| Formula | Symmetry | System | Method | Result | experiment |
|---|---|---|---|---|---|
| orthorhombic LiSr₂Nb₅O₁₀ | Cmc2₁, No. 36 | - | DFT (r2SCAN) | formation energy per atom -2.77 eV/atom | - |
| orthorhombic SrV₁₀O₁₅ | Cmce, No. 64 | - | r2SCAN+U | K0 172 GPa | - |
| Y7V8O24 | P1 | - | DFT (r2SCAN) | volumetric mass density 5.38 g/cc; energy relative to competing phases 17 meV/atom; cohesive energy per atom 6.69 eV/atom | - |
| monoclinic Ir₄Si₅ | P2₁/m, No. 11 | - | DFT (r2SCAN) | volumetric mass density 11.58 g/cc; energy relative to competing phases -4 meV/atom; cohesive energy per atom 6.48 eV/atom; N(EF) 0.14 per eV per atom | - |
| orthorhombic Y₂CdGa₃Ge | Cmcm, No. 63 | - | DFT (r2SCAN) | volumetric mass density 6.46 g/cc; energy relative to competing phases 48 meV/atom; cohesive energy per atom 3.71 eV/atom; N(EF) 0.30 per eV per atom | - |
| tetragonal Zr₃Te₂ | I4/mmm, No. 139 | - | DFT (r2SCAN) | K0 41 GPa | - |
| monoclinic TaW₂ReS₈ | Cm, No. 8 | - | vdW-DF3-opt2 | formation energy per atom -0.94 eV/atom | - |
| orthorhombic TaNi₂Os | Cmcm, No. 63 | - | DFT (r2SCAN) | magnetic moment per atom 0.00 μB/atom | - |
| tetragonal Zn(NH₂)₂ | I-42d, No. 122 | - | hybrid DFT (HSE06) | calculated smallest direct band-gap energy Eg,dir 3.84 eV; volumetric mass density 2.25 g/cc; energy relative to competing phases 11 meV/atom | Zn(NH2)2 (phase not stated): density = 2.13 g/cm³ (powder, 298 K, amorphous) |
| monoclinic MnFe₄Co₆Si | C2/m, No. 12 | - | DFT (r2SCAN) | volume per atom 11.3 Å^3/atom | - |
| tetragonal Mn₃Al₄Cr₂O₁₂ | I4₁/amd, No. 141 | - | DFT (r2SCAN) | largest local moment 3.95 Bohr magnetons; magnetisation μ0M 0.00 T; energy of the lowest non-ferromagnetic order relative to the ferromagnetic state -45 meV per magnetic atom | - |
| trigonal LiV₂CS₂ | P-3m1, No. 164 | - | DFT (r2SCAN) | formation energy per atom -1.02 eV/atom | - |
| ilmenite-type CuVO₃ | R-3, No. 148 | - | r2SCAN+U | K0 147 GPa | - |
| Hg2GeO4 | Fddd | - | DFT (r2SCAN) | formation energy per atom -1.01 eV/atom | - |
| W2N | P63/mmc | neutral N vacancy | DFT (r2SCAN) | total magnetic moment difference (cell with one vacancy minus perfect cell) 0.00 Bohr magnetons | - |
| trigonal NiRu₂Al₃ | P-3m1, No. 164 | - | DFT (r2SCAN) | K0 207 GPa | - |
| rhombohedral Os₃IrSi₄ | R3, No. 146 | - | DFT (r2SCAN) | K0 170 GPa | - |
| rhombohedral Ac₄Be₃O₉ | R32, No. 155 | - | DFT (r2SCAN) | K0 129 GPa | - |
| scheelite-type YVO₄ | - | - | r2SCAN+U | volumetric mass density 4.78 g/cc; energy relative to competing phases 22 meV/atom | YVO4 (I41/amd): density = 4.22 g/cm³ (298 K) |
| monoclinic Ga₅O₆ | C2/m, No. 12 | no spin | DFT (r2SCAN) | volume per atom 12.3 Å^3/atom | - |
| cubic Mg₆SnSe₈ | Fm-3m, No. 225 | - | r2SCAN+rVV10 | G 40 GPa; E 99 GPa | - |
| cubic Y₂RuCu | Fm-3m, No. 225 | (110)-oriented surface | DFT (r2SCAN) | specific surface energy 1.31 J/m2 | - |
| In7As5Te3 | R3m | - | hybrid DFT (HSE06) | calculated smallest direct band-gap energy Eg,dir 0.82 eV; calculated electronic band gap Eg with SOC included 0.63 eV | - |
| tetragonal Sc₂NbN₃ | I4/mmm, No. 139 | - | LAK | formation energy per atom -1.74 eV/atom | - |